Simulation summary

An O atom (neighbours Zn at 1.91 Å (which has 3 O), Zn at 1.98 Å (4 O), Zn at 2.10 Å (4 O), In at 2.36 Å (5 O); 2.61 Å from the defect) at an O vacancy (charge 0; the missing O was bonded to 2 In and 2 Zn; nearest metals Zn at 1.8 Å, In at 2.2 Å, In at 2.2 Å, Zn at 2.4 Å and Zn at 3.1 Å) in non-crystalline In-Zn oxide of metal composition In:Zn = 1:3 was studied in DFT-r2SCAN (remark: such values missed their lab check; a learned potential made the glass; it may ionize in a larger cell), where its C_Q (e²qQ/h) of ¹⁷O equals -2.07 MHz and its η (EFG) equals 0.57.